DFT results

| crystal | symmetry | case | functional | volume [Å^3/atom] |
|---|---|---|---|---|
| CoAg2Ni | Pmm2 | at 12 GPa | PET-OMat-S (machine-learned potential) | 13.3 |